Simulation summary

Calculations on CuPt(001) surface in No. 141 (15.2-Å-thick slab) with WC (remark: doubtful: it includes the strain energy of another functional's geometry) yield a γ<sub>surf</sub> of 2.08 J/m2. With vdW-DF-C09, we obtain for Ni<sub>3</sub>Rh<sub>4</sub>Ge(100) surface in No. 139 (5.7-Å-thick slab) (remark: doubtful: it includes the strain energy of another functional's geometry) a γ<sub>surf</sub> of 2.62 J/m2. With HISS, we obtain for the (001) surface of BiInS3 in Pnma (6.5 Å film) (remark: doubtful: it includes the strain energy of another functional's geometry) a γ<sub>surf</sub> of 0.09 J/m2. Calculations on the (001) surface of MoGe2O6 in C2/c (5.3 Å film) with SevenNet-l3i5 (machine-learned potential) yield a γ<sub>surf</sub> of 0.77 J/m2.